DFT results

Task: estimate the r2SCAN meta-GGA result for Ti6C2N(210) surface (P42/mnm).
Answer: surface energy 2.42 J/m²

Task: estimate the r2SCAN meta-GGA result for the (001) surface of Ba4CaPdSi8B4O28 (Fmm2) (remark: may be polar).
Answer: surface energy 1.24 J/m²